DFT results

Compound & System & Method & Remark & Shift of the electron barrier (positive if the effective work function rises) [eV] \\
\hline
Mg substituting for Si in a stack of amorphous SiO2 sandwiched between Ru(0001) electrodes, with 1.1 nm⁻² of excess O & 2.8 Å from the electrode's outermost atomic layer at interface 1, bonded to 4 O, 10.5×10¹³ cm⁻² & LAK & one site in one model; another form of the defect shifts it differently; only its sign was checked against measurements & 1.29 \\